Simulation summary

Ru2CuNiAl4 in P4mm was studied in HISS+SOC, where its cell volume per atom equals 12.7 Å³/atom.
hexagonal CoFe9Mn2 in P-6m2, #187 (-3% uniaxial strain along [0001]) was studied in GGA-PBEsol (remark: doubtful), where its magnetic moment equals 0.00 μB/atom.
Within SevenNet-l3i5 (machine-learned potential), rhombohedral CdPd4O8 in R-3m, #166 (remark: without LO-TO splitting) is found to have a highest-frequency Γ mode without LO–TO splitting of 552 1/cm.
InAl5As4P2 in P3m1 was studied in r2SCAN meta-GGA, where its threshold energy for strong absorption (10 per micrometer) equals 3.148 eV, its reflectance (589 nm) equals 27.97 %, its n at 589 nm equals 3.245, its optical extinction coefficient at a wavelength of 589 nm equals 0.002, its n at 193 nm equals 1.487 and its optical extinction coefficient at a wavelength of 193 nm equals 2.824.
Within r2SCAN meta-GGA, monoclinic Mn3CoFe2 in P2/m, #10 (-1% biaxial strain in the (010) plane) (remark: doubtful) is found to have a magnetic moment of 0.00 μB/atom.
Within PBEsol+D3, triclinic PN2Br5 in P1, #1 (remark: doubtful) is found to have a hole conductivity effective mass (directional harmonic mean) of 1.758 m_0.
Within GGA-PBEsol, CuNbO3 in P21/c (+0.8% biaxial strain in the (100) plane) is found to have a calculated energy gap of 0.71 eV. Experimentally, unstrained CuNbO3 (C2/m) has a band gap of 2.0 eV (approximate value).
Within HSE06 hybrid DFT, NaLa2TaO6 in P21/c (-0.5% biaxial strain in the (001) plane) is found to have a calculated lowest direct band-gap energy E_dir of 5.890 eV, an E(ε) − E(0) of 0.540 meV atom⁻¹ and a ⟨σ∥⟩ (tension positive) of -1.038 GPa.
Within HSE06 hybrid DFT, monoclinic ordered In0.4Al0.6N in C2/m, #12 (+2% biaxial strain in the (001) plane) is found to have a calculated energy gap of 3.16 eV.
Sr2Nb2O7 in Cmc21 (-2% uniaxial strain along [100]) was studied in SevenNet-0 (machine-learned potential), where its E(ε) − E(0) equals 3.080 meV atom⁻¹ and its σ_uniaxial (tensile > 0) equals -3.182 GPa.
Within PET-OMat-S (machine-learned potential), tetragonal Ni2TaIn in P4/mmm, #123 is found to have a cell volume per atom of 15.4 Å³/atom.
Within PET-OMat-S (machine-learned potential), trigonal Sc2KI6 in P-31m, #162 is found to have a lowest optical phonon frequency at Γ (imaginary shown as negative) of 34.02 1/cm.
Within GGA-PBEsol, tetragonal Rb2SbSeCl5 in I4mm, #107 is found to have a reflectance (589 nm) of 11.91 %, a n at 589 nm of 2.047, an optical extinction coefficient at a wavelength of 589 nm of 0.102, a n at 193 nm of 2.018 and an optical extinction coefficient at a wavelength of 193 nm of 0.999.
Within r2SCAN meta-GGA, Li2PbF6 in P321 is found to have an average electron effective mass of 0.96 m_0.
TiZnIn in P63/mmc was studied in MACE-MPA-0 (machine-learned potential), where its cell volume per atom equals 17.6 Å³/atom.
Within r2SCAN meta-GGA, triclinic In2Cu2MgS5 in P1, #1 (P1 order) is found to have a calculated density of 4.171 g cm⁻³, a mean nearest-neighbour distance of 2.351 Å, an a of 6.782 Å, a b-axis lattice constant of 6.783 Å and a c of 10.45 Å.
Within r2SCAN meta-GGA, monoclinic In3YLa2Se6 in C2/m, #12 is found to have an average nearest-neighbor distance at the 6-coordinate Se site of 3.149 Å.
monoclinic Al2Hg5 in C2/c, #15 was studied in GGA-PBEsol, where its cell volume per atom equals 22.3 Å³/atom.
cubic carbon diselenide (CSe2) in Pa-3, #205 (at 3 GPa) was studied in GAM (remark: doubtful: it includes the strain energy of another functional's geometry), where its enthalpy relative to the P42/mnm phase equals -12.68 meV atom⁻¹.
trigonal ordered ZrS0.2Se1.8 in P3m1, #156 was studied in r2SCAN+D3(BJ), where its calculated energy gap equals 0.65 eV.
Pd2AgCu3 in I4/mmm (I4/mmm order with 67% unlike pairs) was studied in r2SCAN+SOC, where its density of electronic states g(E) within roughly 0.4 eV on either side of the Fermi level equals 0.266 states/eV per atom.
Within r2SCAN meta-GGA, cubic Cu2NbMg in Fm-3m, #225 is found to have a Voigt-Reuss-Hill Poisson ratio ν_VRH of 0.305, a polycrystalline longitudinal elastic wave velocity vl of 5.553 km s⁻¹, a polycrystalline transverse sound velocity of 2.938 km s⁻¹ and a Debye temperature from elastic wave velocities of 398.6 K.
trigonal ordered Cd0.5Hg0.5S0.25Te0.75 in P3m1, #156 was studied in GGA-PBEsol, where its cell volume per atom equals 31.9 Å³/atom.
ZrMo2SiC4 in P3m1 (+1% biaxial strain in the (11-20) plane) was studied in GGA-PBEsol, where its cell volume per atom equals 12.8 Å³/atom.
Y2Pt2In in P4/mbm (+3% biaxial strain in the (001) plane, other dimensions held) was studied in HSE06 hybrid DFT, where its E(ε) − E(0) equals 27.39 meV atom⁻¹ and its ⟨σ∥⟩ (tension positive) equals 6.190 GPa.
trigonal ordered In0.5Al0.5P0.5As0.5 in P3m1, #156 (+1.5% uniaxial strain along [1-100]) was studied in GFN1-xTB (tight binding), where its E(ε) − E(0) equals 0.775 meV atom⁻¹ and its σ_uniaxial (tensile > 0) equals 0.935 GPa.
Within GGA-PBEsol, cubic Ge5C3 in P-43m, #215 is found to have a heat of formation of 0.60 eV atom⁻¹.
Within MGGAC, Mo8Cr in I4/mmm is found to have a density of electronic states g(E) within roughly 0.2 eV on either side of the Fermi level of 0.570 states/eV per atom.
tetragonal Cr8TiTaHf2 in P-4m2, #115 was studied in GGA-PBEsol, where its density of electronic states g(E) within roughly 0.4 eV on either side of the Fermi level equals 0.654 states/eV per atom, its polycrystalline shear modulus in the Voigt-Reuss-Hill approximation equals 83.60 GPa, its VRH Young's modulus equals 222.7 GPa, its elastic constant C11 equals 335.1 GPa, its elastic constant C12 equals 156.7 GPa and its elastic constant C13 equals 171.0 GPa.
Within vdW-DF3-opt1, cubic sulfur (S) in Pm-3m, #221 is found to have an incompressibility of 93 GPa. Experimentally, S (Fddd) has a bulk modulus of 7.61 GPa (298 K).
Within GGA-PBEsol, CrMn2Co in Fm-3m (remark: doubtful) is found to have a heat of formation of -0.01 eV atom⁻¹.
Mn5Fe2Co3 in P4/mmm was studied in PET-OMat-S (machine-learned potential) (remark: without LO-TO splitting), where its highest-frequency Γ mode without LO–TO splitting equals 300 1/cm.